A15 Nb3Ga (space group No. 223) by PET-OMat-S (machine-learned potential) => highest zone-centre vibration of the computed cell 186.8 cm⁻¹